Within DFT-r2SCAN, a (112̄0)-oriented surface of Hf₃NbAl₂C₂ (P3m1) (4.8 Å thick film) is found to have a work function of 3.7 eV.
Bi substituting for Se in a sheet of Th2S2SeH2 (1 in 4) was studied in DFT-r2SCAN, where its calculated widest gap near the Fermi level equals 2.369 eV.
A (010)-oriented surface of ZrTiTe₃ (P2₁/m) (5.7 Å thick film) was studied in DFT-r2SCAN, where its mean distance to the nearest neighbour equals 2.722 Å, its distance between the film's outermost nuclei equals 4.654 Å and its shortest distance between two atoms equals 2.582 Å.
Within DFT (LDA), a neutral As monovacancy (site 3 of 3) in Ca₂Cu₃NiAs₄ (P4̄m2) (30-atom host supercell) is found to have a density of states within about 0.4 eV of the Fermi level of 0.452 states/eV per atom.
The (100) surface of Rb2CrCl4 (I4/mmm) (9.9 Å film) was studied in DFT-HSE06 (remark: doubtful), where its calculated band gap equals 0.7 eV.
A neutral Pd monovacancy in Pd₂AuBi₄ (R3̄m) (28-atom host supercell) was studied in optPBE-vdW, where its density of states within about 0.4 eV of the Fermi level equals 0.456 states/eV per atom.
An isolated sheet of In₂SSe₂ was studied in DFT (LDA), where its electron affinity equals 4.9 eV.
Within SOGGA, a film with its surfaces parallel to the (100) planes of Sc₄SiPS₂ (~10 Å thick) is found to have a work function of 3.7 eV.
Within DFT-PBEsol, a (001)-oriented surface of NiSiO₃ (C2/c) (4.9 Å thick film) (remark: doubtful: the cells may differ in a second way, such as a distortion that only some of them made, so their differences needn't come from the stated change) is found to have a surface energy of 1.0 J/m2.
A film with its surfaces parallel to the (110) planes of Zr₂Al₃ (parent-cubic {210} orientation, thickness of about 9 Å, with replacement of the outermost aluminum by tin) was studied in v2-sregTM, where its calculated band gap equals 0.0 eV.
Within DFT-PBEsol, Ni on the Pt site in TaPt (P4/nmm) (site fraction 1/16) is found to have a substitution energy of 0.8 eV.
Within DFT-HSE06, a (100)-oriented surface of RaI₄ (P1̄) (5.8 Å thick film) is found to have a calculated smallest direct gap of 2.855 eV.
A neutral In vacancy in YInGeS4 (P21) (28-atom cell) was studied in DFT-PBEsol, where its mean outward shift of the defect site's first shell of neighbours equals 0.013 Å and its largest shift of a host atom equals 0.436 Å.
Fe₂Co₃Ge (P3̄m1) was studied in DFT-PBEsol (remark: without LO-TO splitting), where its highest zone-center phonon frequency equals 267 cm-1.
A (100)-oriented surface of BaMnRuP₂ (I4̄m2) (7.8 Å thick film) was studied in DFT-r2SCAN, where its density of states within about 0.2 eV of the Fermi level equals 0.514 states/eV per atom, its spin polarisation near the Fermi level equals -10.88 % and its largest spin moment on one atom equals 3.431 μB.
A (010)-oriented surface of SrFeN₂ (P2₁/c) (15.3 Å thick film) was studied in DFT-HSE06 (remark: doubtful: it includes the strain energy of another functional's geometry), where its surface energy equals 0.9 J/m2.
Within DFT-HSE06, a (100)-oriented surface of LaTiGe (P4/nmm) (10.3 Å thick film) is found to have a density of states within about 0.2 eV of the Fermi level of 0.385 states/eV per atom, a spin polarisation near the Fermi level of 16.39 % and a largest spin moment on one atom of 1.150 μB.
Y₃PtAl₃Ge₂ (P6̄2m) was studied in r2SCAN+D3(BJ)+SOC, where its volume equals 19 Å³/atom.
BaIrAs₂ (Cmcm) was studied in DFT-PBEsol, where its density of states within about 0.2 eV of the Fermi level equals 0.448 states/eV per atom.
Within DFT-r2SCAN, Ti₄NiCu₃ (Pmm2) is found to have a density of states within about 0.4 eV of the Fermi level of 0.622 states/eV per atom.
A neutral F monovacancy in Li₂TiF₆ (P3̄1m) (27-atom host supercell) was studied in DFT (LDA) (remark: doubtful), where its net spin moment of the cell equals 0.134 μB and its largest spin moment on one atom equals 0.448 μB.
Within DFT-PBEsol, CrCo₄Ga₃ (P4/mmm) is found to have an elastic constant C33 of 236.9 GPa, an elastic constant C44 of 131.6 GPa, a largest spin moment on one atom of 1.450 μB and a Poisson's ratio (Hill average) of 0.338.
A (100)-oriented surface of Ga₂BAs₃ (I4̄m2) (9.4 Å thick film) was studied in DFT-HSE06, where its ionization energy equals 5.0 eV.
Within DFT-HSE06, a (001)-oriented surface of SrSeO₃ (P2₁/m) (18.7 Å thick film) is found to have a calculated band gap of 5.2 eV.
Within DFT-r2SCAN, a neutral Sc-on-Al antisite defect in ScGaAlN₃ (Cmc2₁) (24-atom host supercell) is found to have a mean outward shift of the defect site's first shell of neighbours of 0.141 Å and a largest shift of a host atom of 0.197 Å.
Ni4Pd3Al (Fmmm) was studied in DFT-PBEsol, where its volume equals 12 Å³/atom.
Hf on the Lu site in LuF₃ (Pm3̄m) (site fraction 1/8) was studied in r2SCAN-L (remark: doubtful), where its net spin moment of the cell equals 0.926 μB.
CaIn2TeS3 (C2) was studied in DFT-PBEsol, where its volume equals 27 Å³/atom.
Fe substituting for Si in 3C-SiC (F-43m) (1 in 27) was studied in MACE-MPA-0 (machine-learned potential), where its substitution energy equals 2.8 eV.
Within HISS, a neutral Ba interstitial in Ba2Rh (P42/mnm) (24-atom cell) is found to have a density of states within about 0.4 eV of the Fermi level of 0.640 states/eV per atom.
Within PET-OMat-S (machine-learned potential), Rb₂KNaCu₂As₂ (Pm) is found to have a volume of 29 Å³/atom.
Pb on the Sn site (3-fold site) in Sn₃O₄ (P2₁/c) (site fraction 1/12) was studied in r2SCAN+rVV10, where its lattice constant a equals 8.206 Å, its lattice constant b equals 4.871 Å, its lattice constant c equals 5.753 Å, its mean distance from the doped site to its 3 nearest neighbours equals 2.231 Å and its change in volume per atom equals 1.338 %.